{"formula": "hydroxylated (-111)-oriented monoclinic HfO2 surface with 2.3 × 10¹⁴ terminal and 2.3 × 10¹⁴ bridging OH per cm²", "case": "band of the bend of OH bonded to two Hf (the 5th highest in wavenumber of 5 such; one mode per cell) at the reacting site after the step O-H* + HfI4 → O-HfI3* + HI, slab model with a cell area of 1.3 nm²", "xc": "PBEsol", "remark": "not checked against measurements; the product may have lower forms", "IR intensity per cell from the dynamic dipole normal to the surface [km/mol]": 5.8}